- joséite-B (Bi₄Te₂S): r2SCAN+D3(BJ) mean atomic volume 32.7 Å³ per atom